First-principles data

Crystal  Symmetry  Case  Functional  Remark  Result
amorphous Si3N4 with 4.3 NH2 and 4.3 NH per nm²  -  reaction Co(CO)3(NO) → Co(CO)2(NO)* + CO, 1.16 nm² cell, gas at 10 Pa  transition-state theory on rev-vdW-DF2//r²SCAN+rVV10  this method missed its lab check on sticking probabilities; its edge-sharing tetrahedra may be unusually reactive; one patch of a glass that a learned potential made; the adsorbed and transition states count from slightly different forms of the surface; the slab has a lower form  Arrhenius activation energy Ea with the adsorbed state as initial state, T = 250 °C 1.01 eV; log10[k(250 °C)/s⁻¹] for the adsorbed precursor state reacting 3.1
a-InGaZnO (In:Ga:Zn = 4:2:3)  -  Zn atom (bonded to 4 O; 2.54 Å from the defect) at interstitial H (charge -1; as a hydroxyl; nearest metals Zn at 2.3 Å, Zn at 2.3 Å, Zn at 2.5 Å, In at 2.7 Å and In at 3.1 Å)  DFT (r2SCAN)  such values missed their lab check; a learned potential made the glass; it may ionize in a larger cell; metals trap two of the electrons, and in HSE06 such forms are almost never as stable as charge +1; the sign means little, as η is near 1  C_Q(⁶⁷Zn) -25.7 MHz; quadrupole asymmetry parameter η 0.90
ZnInGaO₄  R3m  Ba_In  hybrid DFT (HSE06)  the host's gap may be too narrow; not checked against measurements  charge-state transition level (0/1-) referenced to the VBM 0.32 eV; charge-state transition level (0/1-) under the CBM 2.72 eV
the aqueous cleavage of the Si-O bond of Si(OSiH3)2(CH3)-OSiH3 (a cluster model of a low-k organosilicate) by HF with H3O⁺  -  3 further explicit waters, etchant at 1 mol/L, its parts already together, an alternative to the lowest path found, associative path  DLPNO-CCSD(T)/CBS//B3LYP-D4 plus ωB97M-V/SMD solvation  this method missed its lab check  ΔG‡(25 °C, largest rise from reactants or any earlier minimum) 95.8 kJ mol⁻¹
CH₃CH(CH₃)CH₃(a) → CH₃C(CH₃)CH₃(a) + H(a) on the Ru(101̄5) facet  -  -  harmonic transition-state theory on rev-vdW-DF2  this method missed its lab check on barriers  log10 of the forward rate coefficient in s⁻¹ at 200 °C 9.6; log10 of the forward rate coefficient in s⁻¹ at 300 °C 10.1; log10 of the forward rate coefficient in s⁻¹ at 400 °C 10.5; log₁₀(k_−1/s⁻¹), reverse step, per site with θ = 1 for each reacting adsorbate, T = 300 °C 6.8; log10 of the reactive uptake coefficient per gas-surface collision at T = 300 °C -0.1
the gas-phase reaction W((CH3)3CN)2(N(CH3)2)2 → WH((CH3)3CN)2(N(CH3)2) + CH3NCH2  -  -  r²SCAN+rVV10//PBE0-D3(BJ)  the same calculation in ωB97M-V missed its lab check on main-group barriers  single-step activation enthalpy at 298 K 198.9 kJ mol⁻¹
In-doped wurtzite Al₀.₆₇Sc₀.₃₃N with In on 16.7% of cation sites  -  cell and ions relaxed to zero stress, single Al₂₄Sc₁₆In₈N₄₈ SQS cell  hybrid DFT (HSE06)  -  clamped static relative permittivity perpendicular to the c axis 9.69; εzz (static, z ∥ c) at constant strain 12.86
bond-breaking attack by aqueous F⁻, with NH₄⁺ present, on the Si–O bond of the low-k SiOCH model cluster Si(CH₃)₃–OSiH₃  -  3 additional explicit water molecules, 1 M preassociated etchant, associative pathway  ωB97M-V/C-PCM//B3LYP-D4  this method missed its lab check  ΔG‡(25 °C, largest rise from reactants or any earlier minimum) 83.1 kJ mol⁻¹; log10 of the Eyring rate constant per bond (s⁻¹) at 25 °C and 1 M preassociated etchant -1.8
oxidative addition reaction RhCl(CO) + H₂ → RhH₂Cl(CO) in the gas phase  -  -  r²SCAN-D4//ωB97X-D3(BJ)  the same calculation in ωB97M-V missed its lab check on activation energies  Δ‡H at 298 K (triplet PES, referenced to separated reactants) 69.8 kJ mol⁻¹
gas-phase dissociative electron attachment e⁻ + MoCp(OH)2 → MoCp(OH)⁻ + OH  -  -  B2GP-PLYP-D3(BJ)//ωB97X-D3(BJ)  not checked against measurements; a ground state's spin is unsure; spin-contaminated; an electronic state is unsure  0 K thermochemical threshold energy 3.72 eV
isolated neutral Si–Rb atom pair  -  energetically lowest electronic state obtained  scalar-relativistic r²SCAN  -  energy separation of the two lowest-lying electronic configurations found at an internuclear distance of 0.25 Å 0.45 eV; energy separation of the two lowest-lying electronic configurations found at an internuclear distance of 0.3 Å 0.48 eV; energy separation of the two lowest-lying electronic configurations found at an internuclear distance of 0.4 Å 0.95 eV; energy separation of the two lowest-lying electronic configurations found at an internuclear distance of 0.45 Å 0.34 eV; energy separation of the two lowest-lying electronic configurations found at an internuclear distance of 0.5 Å 0.45 eV; energy separation of the two lowest-lying electronic configurations found at an internuclear distance of 0.6 Å 0.18 eV
intermediate structure in the gas-phase conversion of RhCl(CO)₂ and SiH₄ into RhH(SiH₃)Cl(CO)₂ by oxidative addition  -  singlet state, after bond formation but before bond cleavage  PW6B95-D3(BJ)//ωB97X-D3(BJ)  not checked against measurements  H − H(separated reactants) at 298 K -71.2 kJ mol⁻¹
elementary step CH₂NH* + * → CH₂* + NH* on Si-terminated NiSi₂(111)  -  -  harmonic transition-state theory on rev-vdW-DF2  this method missed its lab check on barriers  log10 of the forward rate coefficient in s⁻¹ at 200 °C -2.5; log10 of the forward rate coefficient in s⁻¹ at 300 °C 0.3; log10 of the forward rate coefficient in s⁻¹ at 400 °C 2.2; log₁₀(k_−1/s⁻¹), reverse step, per site with θ = 1 for each reacting adsorbate, T = 300 °C 4.0; log10 of the reactive uptake coefficient per gas-surface collision at T = 300 °C -5.2
the aqueous cleavage of the Si-O bond of Si(CH3)(OH)2-OSiH3 (a cluster model of a low-k organosilicate) by HF with HCl  -  3 further explicit waters, etchant at 1 mol/L, its parts already together, associative path  ωB97M-V/SMD//B3LYP-D4  this method missed its lab check  electronic complexation energy (reactant complex minus separated reactants) -45.5 kJ mol⁻¹; Eel(TS1) − Eel(separated reactants) for Si–F bond formation with 2 H transfers -5.3 kJ mol⁻¹; ΔEel (separated reactants → INT1 adduct) -51.6 kJ mol⁻¹; electronic energy of the hydrogen-transfer transition state (TS2) referenced to the infinitely separated reactants -6.8 kJ mol⁻¹; INT2 (adduct) electronic energy relative to infinitely separated reactants -23.0 kJ mol⁻¹; ΔE‡_elec (separated reactants → TS3, Si–O bond rupture with H transfer) -16.0 kJ mol⁻¹
(0001)-oriented α-Al₂O₃ with its surface hydroxylated to 15.3 bridging OH per nm²  -  surface Al atom (bonded to 5 O, and to S of the adsorbate; 0.8 Å below the adsorbate-free surface's top heavy atom) beside the adsorbed product of the step OH* + EtSH → SEt* + H2O, adsorbed at a surface density of 0.73 × 10¹⁴ per cm²  PBEsol ΔSCF on r²SCAN+rVV10 geometries  its lab check passed, but had no case like this; the product may have lower forms  ΔBE(Al 2p3/2) vs. the substrate peak 0.20 eV
dimerized Si(100) (2×1) with a monolayer of H, one on each dimer atom  -  surface Si atom (bonded to 3 Si, and to Si of the adsorbate; level with the adsorbate-free surface's top heavy atom) beside the adsorbed product of the step Si-H* + Si(nPr)(OMe)3 → Si-Si(nPr)(OMe)2* + MeOH, adsorbed at a surface density of 0.85 × 10¹⁴ per cm²  PBEsol ΔSCF on r²SCAN+rVV10 geometries  its lab check passed, but had no case like this; the product may have lower forms  Si 2p3/2 XPS binding energy referred to the vacuum level of the surface before adsorption and calibrated to a single measured peak 103.96 eV; ΔBE(Si 2p3/2) vs. the substrate peak -0.03 eV
HfCp2Me2 adsorbed on amorphous SiO2 with 4.1 Si-CH3 per nm²  -  molecular adsorption, coverage 0.69 nm⁻²  r²SCAN+rVV10  not checked against measurements; one small patch, and a learned potential made the glass  binding energy to the surface (negative if bound) -0.60 eV
a-InGaZnO (In:Ga:Zn = 1:1:4)  -  Zn atom (bonded to 4 O; 3.01 Å from the defect) at an O vacancy holding one H (charge +1; as H on metal; the missing O was bonded to 1 In and 2 Zn; nearest metals Zn at 1.8 Å, In at 2.0 Å, Zn at 3.0 Å, Zn at 3.1 Å and Ga at 3.1 Å)  LAK on r²SCAN geometries  such values missed their lab check; a learned potential made the glass  C_Q(⁶⁷Zn) 25.5 MHz
aqueous equilibrium [Ru(H2O)6]³⁺ + C6H6NO6³⁻ ⇌ [Ru(C6H6NO6)(H2O)2] + 4 H2O  -  ligand, in any protonation state: nitrilotriacetate  r²SCAN-D4/SMD//B3LYP-D4 with no outer waters  the same calculation in ωB97M-V/SMD missed its lab check; the method's mean absolute error on like measurements is 8.8 log units  log10 of the complex formation constant at 25 °C 58.6
wurtzite GaN co-doped with Be (12.5% of cation sites) and Si (12.5% of cation sites)  -  cell and ions relaxed to zero stress, single Ga₃₆Be₆Si₆N₄₈ SQS cell  r²SCAN+rVV10  not checked against measurements  clamped static relative permittivity perpendicular to the c axis 9.77; εzz (static, z ∥ c) at constant strain 11.08
a-InGaZnO (In:Ga:Zn = 1:1:2)  -  Zn atom (neighbours O at 1.94, 1.95 and 1.99 Å; nearest metal Ga at 2.94 Å; 1.75 Å from the defect) with the most spin in its sphere at an O vacancy (charge +1; the missing O was bonded to 1 In and 2 Zn; nearest metals Zn at 1.7 Å, Zn at 2.2 Å, In at 2.2 Å, Zn at 2.8 Å and In at 3.2 Å)  HSE06 on r²SCAN geometries  a learned potential made the glass; it may ionize in a larger cell; this form is never the stable one in HSE06  integrated s spin density within the atom's PAW sphere 0.066 electrons; l = 1 projected spin population in the atom's PAW augmentation sphere 0.047 electrons; atomic d spin population ρd within the PAW radius 0.002 electrons
O_i in a-In-Zn-O (In:Zn = 1:1)  -  charge 0, as a peroxide ion, with O bonded to Zn at 2.08 Å, In at 2.18 Å, and O bonded to Zn at 1.96 Å, In at 2.19 Å, Zn at 2.36 Å  DFT (r2SCAN)  a learned potential made the glass  oxygen–oxygen bond length 1.472 Å; highest harmonic vibrational frequency of the defect atoms (host fixed) 894 cm^-1; mean Bader charge on those oxygen atoms -0.71 e
a-InGaZnO (In:Ga:Zn = 1:4:1)  -  Ga atom (neighbours O at 1.83, 1.84 and 1.86 Å; nearest metal Zn at 2.81 Å; 1.77 Å from the defect) with the most spin in its sphere at an O vacancy (charge +1; the missing O was bonded to 2 Ga and 1 Zn; nearest metals Zn at 1.8 Å, Ga at 1.8 Å, Ga at 2.3 Å, Zn at 3.5 Å and In at 3.6 Å)  HSE06 on r²SCAN geometries  not checked against measurements; a learned potential made the glass; this method's Ga and In couplings were 30 to 70% too small in two measured radicals; the isotropic part lacks core polarization; this form is never the stable one in HSE06  A_iso(⁶⁹Ga) 1826 MHz; smallest-magnitude principal value of the ⁶⁹Ga hyperfine tensor 1749 MHz; principal ⁶⁹Ga HFCC (middle in magnitude) 1751 MHz; ⁶⁹Ga hyperfine principal value (largest in magnitude) 1979 MHz
the C2/m CuAl(010) / 4 atomic planes of hcp Ru(0001) / C2/m CuAl(010) junction  -  listed from the bottom up, matched at 1:11:1 surface cells, strained by up to 3.5%, each crystal's close-packed rows turned from the last one's by 5° then 5°  LAK + Landauer transport  the same calculation in r2SCAN missed its lab check on sharp joins of pure metals; an idealized interface  AR 3.63 fΩ m²; mean electron reflectivity 69.3 %; area-normalised Landauer conductance, G/A 0.1910 ×10¹⁵ S/m²
amorphous ternary oxide containing indium and zinc in a mole ratio of 1 to 2  -  Zn atom (bonded to 4 O at 1.93 to 1.95 Å), melt-quench model no. 1, without defects  r²SCAN with semicore states  such values missed their lab check; a learned potential made the glass; the sign means little, as η is near 1  C_Q(⁶⁷Zn) 17.9 MHz
clean Si(001)-2×1, strained by −1.5% in its plane  -  reaction P (adatom) + Si (top layer) → P (top layer) + Si (adatom) (an adatom's exchange into the top layer), 2.29 nm² cell  RPBE//r²SCAN+rVV10  not checked against measurements  ΔE‡ 0.98 eV; reverse barrier 1.07 eV
loss of H⁺ from [Co(C₂H₃N₃)(H₂O)₅]²⁺ to form [Co(C₂H₂N₃)(H₂O)₅]⁺ in aqueous solution  -  ligand, in any protonation state: 1,2,4-triazole  PBE0-D3(BJ)/SMD//B3LYP-D4 with no outer waters and a literature proton hydration energy  the same calculation in ωB97M-V/SMD missed its lab check; the method's mean absolute error on like measurements is 4.1 log units  pKa (25 °C) 8.2
gaseous LaClI  -  name: chloroiodolanthanum  ωB97M-V//ωB97X-D3(BJ)  not checked against measurements  electron affinity E(optimized neutral) − E(optimized anion) 1.41 eV
3C-SiC  -  N_C-Hᵢ associate, lowest-energy configuration for each charge state  hybrid DFT (HSE06)  the pair may not be bound; not checked against measurements  defect relaxation volume in charge state +2 at EF = E_VBM -0.5 Å3; relaxation volume of the defect with charge +2, electron chemical potential at the CBM -1.4 Å3; minimum dE_f/dε over defect orientations for biaxial tensile strain in the (001) plane, q = +2, EF at the VBM -15 meV/%; (dE_f/dε_∥)_max over orientations, (001) biaxial strain, tension positive, q = +2, EF = E_VBM 23 meV/%; dE_f/dε for uniaxial stress ∥ [110] (ε > 0 in tension, q = +2, EF = E_VBM, min. over orientations) -28 meV/%; max. dE_f/dε over orientations (uniaxial stress ∥ [110], tensile ε > 0, q = +2, EF = E_VBM) 29 meV/%
amorphous ternary oxide containing indium and gallium in a mole ratio of 1 to 1  -  O atom (bonded to 4 In at 2.15 to 2.24 Å), melt-quench model no. 4, without defects  HSE06 on r²SCAN geometries  such values missed their lab check; a learned potential made the glass  C_Q(¹⁷O) 2.85 MHz
SrF₂ (111) surface  -  reaction Sr(CH3)* + F* → Sr vacancy + SrF(CH3)(g) at a top Sr atom (originally bonded to 7 F), lateral cell area of 1.29 nm²  RPBE//r²SCAN+rVV10  not checked against measurements  energy cost of releasing the etch product from the surface into the gas phase 4.49 eV
suspended 4-cation-layer-thick TiO₂ membrane cut parallel to the (110) plane of anatase (I41/amd)  -  without adsorbed species  HSE06 on r²SCAN+rVV10 geometries  not checked against measurements; these methods wrongly put other TiO2 phases below rutile  energy relative to bulk rutile (P42/mnm) 748.3 meV per cation; E_bulk(parent crystal) − E_bulk(rutile, P42/mnm) -91.7 meV per cation